formula	space group	case	functional	remark	²⁹Si a_iso [MHz]	b(²⁹Si) (A∥ = a + 2b) [MHz]
zinc-blende SiC	-	Si self-interstitial, 3C polytype, charge +3, spin 1/2, about C3v symmetry, nucleus: Si with 4 C at 1.81 to 2.01 Å and 1 Si at 2.40 Å, 2.4 Å from the atom with the most spin, mean of 3 alike	hybrid DFT (HSE06)	the cell is far too small for this state; the isotropic part lacks core polarization	-5.93	-2.78
Si	-	complex formed by Se on a lattice site and Se on a lattice site, charge +1, spin 1/2, about D3d symmetry, nucleus: Si with 4 Si at 2.35 to 2.36 Å, 3.86 Å from the atom with the most spin, mean of 6 alike	hybrid DFT (HSE06)	probably depends on the cell's size; sensitive to the k-mesh; the isotropic part lacks core polarization	-14.4	-0.44
beta-Si3N4	-	complex formed by a B substitutional on Si and Si on the N site, charge +1, spin 1/2, on the N site with 3 Si at a mean 1.73 Å, about C1 symmetry, nucleus: Si with 4 N at 1.72 to 1.75 Å, 4.04 Å from the atom with the most spin	PBEsol on HSE06 geometries	the isotropic part lacks core polarization	-22.4	-1.93
Si2N2O	Cmc21	Bi on Si's site, charge 0, spin 1/2, about C1 symmetry, nucleus: Si with 1 O at 1.63 Å and 3 N at 1.72 to 1.73 Å, 1.63 Å from the atom with the most spin	PBEsol on HSE06 geometries	the isotropic part lacks core polarization	13.0	-0.91
zinc-blende Si0.5Ge0.5	-	Pd substitutional on Si, an ordered alloy, charge -1, spin 1/2, about C1 symmetry, nucleus: Si with 4 Ge at 2.39 to 2.41 Å, 3.91 Å from the atom with the most spin	PBEsol on HSE06 geometries	not the lowest state that a search found; the ground state is unsure; sensitive to the k-mesh; rough, as it's sensitive to the k-mesh; the isotropic part lacks core polarization	-7.34	-1.18
ZrSiO4	I41/amd	Al on Si's site next to Y on Zr's site, charge -1, spin 1/2, about Cs symmetry, nucleus: Si with 4 O at 1.62 to 1.63 Å, 3.51 Å from the atom with the most spin, mean of 2 alike	hybrid DFT (HSE06)	the isotropic part lacks core polarization	1.28	-0.33
zircon-type HfSiO4	-	complex formed by a P substitutional on Si and a Ti substitutional on Hf, charge -3, spin 1, about C1 symmetry, nucleus: Si with 4 O at 1.60 to 1.63 Å, 3.49 Å from the atom with the most spin	hybrid DFT (HSE06)	the isotropic part lacks core polarization	-4.60	-0.40
alpha-quartz SiO2	-	complex formed by a C substitutional on O and a S substitutional on O, charge +1, spin 1/2, about C1 symmetry, nucleus: Si with 3 O at 1.61 Å and 1 C at 1.86 Å, 1.86 Å from the atom with the most spin	DD-PBE0 on HSE06 geometries	the isotropic part lacks core polarization	44.8	1.25